First-principles data

At the r2SCAN+rVV10 level, orthorhombic AlCdSbSe (Pmn2_1) shows a density of 4.95 g/cm3, an energy relative to competing phases of -12 meV/atom and a cohesive energy Ec of 3.15 eV/atom. At the r2SCAN level, orthorhombic strontium tin oxide (Pnma) shows an ion-clamped dielectric constant (r²SCAN) of 3.96. At the r2SCAN level, tetragonal dizinc titanate shows a density of 5.34 g/cm3, an energy relative to competing phases of 13 meV/atom and a cohesive energy Ec of 5.07 eV/atom. Experimentally, Zn2TiO4 (spinel, Fd-3m) has a density of 5.32 g/cm³ (X-ray density). At the r2SCAN+rVV10 level, a (102)-oriented defect chalcopyrite zinc gallium sulfide surface shows a surface energy of 0.80 J/m². At the r2SCAN+rVV10 level, InSb4Se7 (P-3m1) shows a magnetic moment of 0.00 Bohr magnetons per atom. At the r2SCAN level, tetragonal Li2MgO4Ti (I-4m2) shows a magnetic moment of 0.00 Bohr magnetons per atom. According to r2SCAN, orthorhombic B2CoFe (Pmc2_1) has a formation enthalpy of -0.24 eV/atom. According to HSE06, orthorhombic potassium pentafluorotellurate(IV) (Pbcm) has a computed energy band gap of 6.88 eV. According to r2SCAN, the (001) surface of ZrMo2Al4 (I4/mmm) has a surface energy of 2.16 J/m². According to r2SCAN, monoclinic As2PtSr2 (C2/m) has a bulk modulus B of 59 GPa. According to Boltzmann equation in r2SCAN+U, cubic O4SiV2 (Fd-3m) (remark: without scattering by spins) has a κ_lat anisotropy ratio (max/min) at 300 K from BTE calculations using r2SCAN with a Hubbard U correction of 1.00, a r2SCAN+U BTE phonon thermal conductivity κph in the direction of poorest heat conduction at 300 K of 39.59 W/(m K), an orientation-averaged phonon thermal conductivity at T = 300 K from r²SCAN+U Boltzmann transport calculations of 39.59 W/(m K) and a r2SCAN+U direction-averaged lattice thermal conductivity κL for 20 nm grains at 300 K of 9.72 W/(m K). At the Meep, on r2SCAN level, hexagonal Ho3Sn3Zr2 (P6_3/mcm) shows a 365 nm extinction ratio as a wire-grid polarizer of 25.7 dB and a wire grid polarizer transmission (365 nm) of 65 %.